Computed values

Crystal & Space group & Case & Functional & Remark & Defect formation enthalpy ΔH$_{f}$ [eV] \\
\hline
InAl3As2Sb2 & P-4m2 & neutral As-on-Al antisite (next to 2 As and 2 Sb), 32-atom cell, from the pure elements & PET-MAD-S 1.6 (machine-learned potential) & - & 1.8 \\
In2GaAsSb2 & P-4m2 & neutral In-on-Ga antisite, 24-atom cell, from the pure elements & MACE-MPA-0 (machine-learned potential) & - & 0.1 \\
ZnO & P3m1 & neutral O interstitial, 30-atom cell, O-rich & DFT (PBEsol) & - & 1.8 \\
Ba$_{2}$H$_{3}$I & No. 164 & neutral F interstitial (F$_\text{i}$), supercell size: 24 atoms, reference: pure elements & r2SCAN+D3(BJ) & doubtful: it includes the strain energy of another functional's geometry & -3.0 \\
Al$_{2}$Co$_{3}$Hf & No. 164 & neutral Hf vacancy (V$_\text{Hf}$), supercell size: 36 atoms, reference: pure elements & r2SCAN meta-GGA & doubtful & 4.3 \\
SrCu & Pnma & neutral Cu vacancy (site 2 of 2), 32-atom cell, Cu-rich & r2SCAN+SOC & doubtful: it includes the strain energy of another functional's geometry & 0.4 \\
Zn$_{3}$PdPt$_{2}$Zr$_{3}$ & No. 157 & neutral N interstitial (N$_\text{i}$), supercell size: 27 atoms, reference: pure elements & WC & doubtful: it includes the strain energy of another functional's geometry & -1.3 \\
SnIn$_{2}$Pd$_{2}$RhY$_{3}$ & No. 8 & neutral Rh on the Pd site (Rh$_\text{Pd}$), supercell size: 27 atoms, reference: pure elements & HSE06 hybrid DFT & doubtful: it includes the strain energy of another functional's geometry & 0.2 \\
GaPd$_{12}$Sb$_{3}$ & No. 123 & neutral Ga on the Pd site (Ga$_\text{Pd}$) (site 1 of 5), supercell size: 32 atoms, reference: pure elements & DFT (PBEsol) & - & -0.1 \\
Zn$_{3}$Cd$_{3}$Mg$_{2}$S$_{8}$ & No. 6 & neutral Cd vacancy (V$_\text{Cd}$) (site 1 of 3), supercell size: 32 atoms, reference: pure elements & r2SCAN+D3(BJ) & - & 4.5 \\
IrRuLa$_{2}$P$_{2}$O$_{2}$ & No. 115 & neutral Ir vacancy (V$_\text{Ir}$), supercell size: 32 atoms, reference: pure elements & DFT (PBEsol) & - & 2.1 \\
LaN2 & I4/mmm & neutral La interstitial, 24-atom cell, La-rich & LAK & doubtful: it includes the strain energy of another functional's geometry & 6.2 \\
SnTiS$_{4}$ & No. 156 & neutral S self-interstitial (S$_\text{i}$), supercell size: 36 atoms, reference: pure elements & MACE-MPA-0+D3(BJ) (machine-learned potential) & - & 0.4 \\
Ca2Pd3NiAs4 & P-4m2 & neutral Ni-on-As antisite (site 2 of 3), 30-atom cell, from the pure elements & PET-OMat-S (machine-learned potential) & - & 0.7 \\
Y$_{4}$O & No. 221 & neutral Y vacancy (V$_\text{Y}$) (14-fold site), 35-atom supercell, Y-rich conditions & DFT (PBEsol) & - & 2.1 \\
Ta₂MoAlN₂ & #129 & neutral vacant Ta site (site 2 of 2), 48-atom cell, chemical potentials of the pure elements & PET-OMat-S (machine-learned potential) & - & 0.7 \\
NbTi$_{3}$Ge$_{5}$Si$_{3}$ & No. 3 & neutral Nb on the Ge site (Nb$_\text{Ge}$) (next to 8 Ge, 2 Nb, 1 Si and 3 Ti), supercell size: 36 atoms, reference: pure elements & HSE06 hybrid DFT & doubtful: it includes the strain energy of another functional's geometry & 1.3 \\
HgCu$_{2}$SiSe$_{4}$ & No. 121 & neutral Hg vacancy (V$_\text{Hg}$), supercell size: 32 atoms, reference: pure elements & r2SCAN+rVV10 & doubtful: it includes the strain energy of another functional's geometry & 1.0 \\
OsLiBa$_{2}$O$_{6}$ & No. 225 & neutral Ba vacancy (V$_\text{Ba}$), supercell size: 40 atoms, reference: pure elements & TM & doubtful: it includes the strain energy of another functional's geometry & 7.1 \\
SnAl$_{5}$Sr$_{5}$ & No. 187 & neutral B interstitial (B$_\text{i}$), supercell size: 44 atoms, reference: pure elements & HSE06 hybrid DFT & doubtful: it includes the strain energy of another functional's geometry & 1.9 \\
InAu$_{3}$ & No. 221 & neutral In vacancy (V$_\text{In}$), 32-atom supercell, Au-rich conditions & DFT (PBEsol) & doubtful & 0.2 \\
WV$_{3}$ & No. 225 & neutral vanadium vacancy (Vac$_\text{V}$) (next to 8 V), 32-atom supercell, W-rich conditions & BEEF-vdW & doubtful: it includes the strain energy of another functional's geometry & 3.0 \\
Zn$_{4}$Mg$_{6}$Sr & No. 187 & neutral Mg vacancy (V$_\text{Mg}$) (11-fold site), supercell size: 33 atoms, reference: pure elements & DFT (PBEsol) & - & 1.3 \\
TaSr$_{3}$LiO$_{6}$ & No. 167 & neutral Ta on the Li site (Ta$_\text{Li}$), supercell size: 44 atoms, reference: pure elements & HSE06 hybrid DFT & doubtful: it includes the strain energy of another functional's geometry & 4.0 \\